Calculated properties

| Formula | System | Theory | Remark | Site-projected s spin magnetisation (PAW sphere) [electrons] | p-projected spin density integrated over the atomic PAW sphere [electrons] | d-projected spin population within the atomic PAW sphere [electrons] |
|---|---|---|---|---|---|---|
| amorphous InGaZnO4 of low density (5.53 g/cm³) | In atom (neighbours O at 2.03, 2.09, 2.21 and 2.22 Å; nearest metal In at 3.04 Å; 2.26 Å from the defect) at an O vacancy (charge +1; the missing O was bonded to 4 In; nearest metals In at 2.2 Å, In at 2.3 Å, In at 2.5 Å, In at 2.5 Å and Ga at 3.5 Å) | HSE06 on r²SCAN geometries | a learned potential made the glass; this form is never the stable one in HSE06 | 0.058 | 0.041 | 0.011 |
| amorphous In-Ga-Zn-O (In:Ga:Zn = 1:1:2) | In atom (neighbours O at 2.16, 2.18, 2.18, 2.25, 2.26 and 2.31 Å; nearest metal Zn at 3.03 Å; 4.94 Å from the defect) at an O vacancy (charge +1; the missing O was bonded to 1 In and 3 Zn; nearest metals Zn at 1.9 Å, In at 1.9 Å, Zn at 2.3 Å, Zn at 2.5 Å and Zn at 3.5 Å) | HSE06 on r²SCAN geometries | a learned potential made the glass; this form is never the stable one in HSE06 | 0.001 | 0.001 | 0.000 |
| amorphous Ga-Zn-O with Ga:Zn = 1:2 | Ga atom (neighbours O at 1.79, 1.83 and 1.88 Å; nearest metal Zn at 3.03 Å; 1.58 Å from the defect) with the most spin in its sphere at an O vacancy (charge +1; the missing O was bonded to 1 Ga and 3 Zn; nearest metals Ga at 1.6 Å, Zn at 2.0 Å, Zn at 2.2 Å, Zn at 2.3 Å and Zn at 3.2 Å) | LAK on r²SCAN geometries | a learned potential made the glass; this form is never the stable one in HSE06 | 0.090 | 0.110 | 0.007 |
| amorphous In-Ga-Zn oxide (In:Ga:Zn = 1:2:1) | Ga atom (neighbours O at 1.80, 1.86 and 1.88 Å; H at 1.61 Å; nearest metal In at 3.02 Å; 1.61 Å from the defect) at an O vacancy holding one H (charge 0; as H on metal; the missing O was bonded to 1 In and 2 Ga; nearest metals Ga at 1.9 Å, In at 2.6 Å, Ga at 2.7 Å, In at 3.0 Å and In at 3.6 Å) | DFT-r2SCAN | a learned potential made the glass; this form is never the stable one in HSE06 | 0.012 | 0.015 | 0.002 |